CrSbS in P213, No. 198 by r²SCAN → calculated least direct gap 1.28 eV
Ag5Cu3S4 in P2/m, No. 10 by r2SCANh → calculated least direct gap 1.87 eV, density 5.98 g/cm³, energy above competing phases 10 meV/atom